Computed values

1. Hf4Ti2CN5 (space group P3m1), neutral Hf vacancy (site 4 of 4), 48-atom cell, from the pure elements: r2SCAN+SOC (remark: doubtful: it includes the strain energy of another functional's geometry) ΔEf 5.09 eV
2. Bi₃TeS₂ (space group P3̄m1, trigonal), neutral missing S atom (6-fold site), 48-atom supercell, elemental reference states: MS-B86bl (remark: doubtful: it includes the strain energy of another functional's geometry) ΔEf 1.71 eV
3. LaAu₂Ge₂ (space group P4/nmm, tetragonal), neutral missing Au atom (4-fold site), 30-atom supercell, elemental reference states: hybrid DFT (HSE06) (remark: doubtful: it includes the strain energy of another functional's geometry) ΔEf 1.25 eV
4. In₃Al₂NP₄ (space group Cm, monoclinic), neutral missing P atom (next to 2 Al and 2 In), 30-atom supercell, elemental reference states: r2SCAN+D3(BJ) (remark: doubtful: it includes the strain energy of another functional's geometry) ΔEf 3.20 eV
5. FeIr₂ (space group P2₁/m, monoclinic), neutral missing Ir atom (next to 6 Fe and 6 Ir), in the iridium-rich limit, using a cell of 24 atoms: DFT (PBEsol) ΔEf 2.42 eV
6. SrPtGa₆ (space group P4/mmm, tetragonal), neutral Ga on the Pt site, 32-atom supercell, elemental reference states: DFT (r2SCAN) (remark: doubtful) ΔEf 2.04 eV
7. Mg5RhAg (space group P4/mmm), neutral Mg vacancy (11-fold site), 28-atom cell, from the pure elements: DFT (r2SCAN) ΔEf 0.55 eV
8. In₂Ga₅As₆Sb (space group R3m, rhombohedral), neutral O interstitial, 42-atom supercell, elemental reference states: hybrid DFT (HSE06) (remark: doubtful: it includes the strain energy of another functional's geometry) ΔEf -0.74 eV
9. Ga₆Al₂N₃As₅ (space group P1, triclinic), neutral missing Ga atom (site 4 of 6), 32-atom supercell, elemental reference states: hybrid DFT (HSE06) (remark: doubtful: it includes the strain energy of another functional's geometry) ΔEf 2.16 eV
10. SiBiTe₃, neutral Si on the Bi site in a sheet, 30-atom supercell, elemental reference states: DFT (r2SCAN) ΔEf 1.57 eV
11. Ba₃Mn₂CoO₉ (space group R3m, rhombohedral), neutral missing Ba atom (site 1 of 3), 30-atom supercell, elemental reference states: GAM (remark: doubtful: it includes the strain energy of another functional's geometry) ΔEf 7.07 eV
12. Sc₃In₃Al₂N₈ (space group P3m1, trigonal), neutral O interstitial, 32-atom supercell, elemental reference states: DFT (LDA) (remark: doubtful: it includes the strain energy of another functional's geometry) ΔEf -0.46 eV